Within r2SCAN-D4//rev-vdW-DF2, gaseous InC6H16NO in the saturated vapor over solid In2(C2H6NO)2(Et)4 (C2H6NO has SMILES NCC[O-]) (molecular solid in P21/c, primitive cell of 2 formula units, assumed to pack like the corresponding aluminum compound) (remark: the same calculation in rev-vdW-DF2 missed its lab check on differences between like compounds; melting and decomposition are ignored; this method overstates metal-organics' vapor pressures, on average over tenfold) is found to have a molar fraction at a saturation vapour pressure of 1 Torr of 0.00022.